First-principles data

[a mean-field microkinetic model on rev-vdW-DF2 (worse than guessing on published processes)] thermal atomic layer deposition of Ru on Ru(10-15) using RuCp2 and H2O, doses: 10 Pa for 2 s then 100 Pa for 10 s, with 5 s purges (remark: this model missed its lab check; every site acts as a step edge in the model; the precursor already loosens a ligand as it lands; the model has no sink for the precursor's carbon, so any that stays limits growth; no growth of Ru; that may be false, as this functional puts deposition too far uphill): net growth per cycle (GPC) of Ru at 200 °C = 0.14 atoms/nm²